Computed values

Compound	Symmetry	System	Method	Remark	Result
SrCuAs	P6$_3$/mmc	Gd-on-Sr substitution (Gd$_\text{Sr}$)	r2SCAN with HSE06 band edges	further charges may be stable; 4f levels left out	charge-state transition level (+/0) referenced to the VBM 0.42 eV; charge-state transition level (+/0) under the CBM 0.12 eV
Sr$_2$ZnGe$_2$O$_7$	P-42$_1$m	neutral missing Ge atom (v$_\text{Ge}$), Ge-rich limit	DFT-r2SCAN	-	formation energy without structural relaxation 11.60 eV
Dy3CuGeSe7	P63	Gd on Dy's site, in the growth that favours it most	r2SCAN with HSE06 band edges	-	energy of defect formation with the Fermi level at the gap centre -0.04 eV
CaScAu$_2$	P4/mmm	-	DFT-r2SCAN	-	Au-site V$_{zz}$ -5.35 ×10²¹ V/m²; electric field gradient asymmetry η at the gold nucleus 0.00; abs(C$_Q$) for Au 70.7 MHz; highest Au NQR frequency 35.4 MHz
La3RuIn	P-1	-	DFT-r2SCAN	-	abs(C$_Q$) for In 104 MHz; highest In NQR frequency 16.8 MHz
La$_3$IrPd$_2$	Cmmm	193Ir Mössbauer spectrum	DFT-r2SCAN	-	QS(Ir) 0.42 mm/s; Ir-site V$_{zz}$ 2.50 ×10²¹ V/m²; electric field gradient asymmetry η at the iridium nucleus 0.69
Sc$_5$AuIn$_4$	P4/mmm	-	DFT-r2SCAN	-	Au-site V$_{zz}$ 7.78 ×10²¹ V/m²; electric field gradient asymmetry η at the gold nucleus 0.00; abs(C$_Q$) for Au 103 MHz; highest Au NQR frequency 51.5 MHz
GeAsSe	C2/m	N on Se's site	DFT-HSE06	-	charge-state transition level (0/−) referenced to the VBM 0.39 eV; charge-state transition level (0/−) under the CBM 0.70 eV
BaNiAuSn2	P4/nmm	197Au Mössbauer spectrum	DFT-r2SCAN	-	QS(Au) -0.37 mm/s; Au-site V$_{zz}$ -3.50 ×10²¹ V/m²; electric field gradient asymmetry η at the gold nucleus 0.00
CuAuAl	I4mm	197Au Mössbauer spectrum	DFT-r2SCAN	-	QS(Au) -2.44 mm/s; Au-site V$_{zz}$ -23.0 ×10²¹ V/m²; electric field gradient asymmetry η at the gold nucleus 0.00
RbAuNpS$_3$	Cmcm	197Au Mössbauer spectrum	r2SCAN+rVV10	-	QS(Au) -1.91 mm/s; Au-site V$_{zz}$ -17.9 ×10²¹ V/m²; electric field gradient asymmetry η at the gold nucleus 0.19
BaNi$_2$	P2$_1$/m	-	r2SCAN with spin–orbit coupling	-	Ba orbital magnetic moment (spin quantization axis along [1 0 0.02]) 0.002 Bohr magnetons; Ba orbital magnetic moment (spin quantization axis along [−0.05 0 1]) 0.000 Bohr magnetons
Ca$_6$Co(CN$_2$)$_2$N$_3$	P2$_1$2$_1$2	at T = 300 K	DFT-r2SCAN	-	a-axis lattice thermal conductivity of a single 100 nm grain 2.5 W/m·K; single-grain lattice thermal conductivity κ$_l$ (b axis, 100 nm grain) 1.5 W/m·K; lattice thermal conductivity κ$_L$ of an individual 100 nm crystallite along the c axis 4.5 W/m·K
KEuPS4	Pnma	-	r2SCAN+U	-	magnetic ordering (Curie) temperature 1.3 K; mean-field transition temperature T$_{MF}$ 3.3 K; T$_{CW}$ 3.3 K; magnon bandwidth W 0.44 meV; spin wave stiffness D 0.32 meV Å²; exchange stiffness 0.01 pJ/m
VFeRh$_2$	I4/mmm	-	r2SCAN with spin–orbit coupling	-	MAE/V -0.46 MJ/m³; MAE -0.077 meV per magnetic atom
UO$_2$Cl$_2$	Pnma	at T = 300 K	DFT-r2SCAN	-	frequency below which phonons contribute 50% of κ$_L$ 40 cm⁻¹; frequency below which phonons contribute 90% of κ$_L$ 221 cm⁻¹
MgAu10	C2/m	-	DFT-r2SCAN	-	electric field gradient asymmetry η at the magnesium nucleus 0.27
LaFe$_6$Si$_6$	P6/mmm	-	r2SCAN with spin–orbit coupling	-	MAE/V -0.29 MJ/m³; MAE -0.054 meV per magnetic atom
Ca$_4$Si$_2$O$_7$F$_2$	P2$_1$/c	interstitial O (O$_\text{i}$), optimal growth conditions for forming the defect	r2SCAN with HSE06 band edges	-	formation energy at the VBM for charge state +2 0.80 eV
RbKBiF$_6$	P-31c	-	DFT-r2SCAN	-	minimum bismuth–fluorine bond distance d$_{min}$ 2.14 Å; minimum potassium–fluorine bond distance d$_{min}$ 2.66 Å; minimum rubidium–fluorine bond distance d$_{min}$ 2.83 Å
film of orthorhombic GeSe (100) on orthorhombic MgB$_4$ (100)	-	-	r2SCAN+rVV10	-	interface dipole 0.54 eV
Rb$_3$Ag$_2$F$_9$	P-3m1	-	DFT-r2SCAN	-	ΔE$_{hull}$ 26 meV atom⁻¹
Ba6IrPt2Au	R3	197Au Mössbauer spectrum	DFT-r2SCAN	-	QS(Au) -0.85 mm/s; Au-site V$_{zz}$ -8.05 ×10²¹ V/m²; electric field gradient asymmetry η at the gold nucleus 0.00
SrPtIO6	P312	-	DFT-HSE06	-	maximum absolute local magnetic moment on O (atomic-sphere integration) 0.13 Bohr magnetons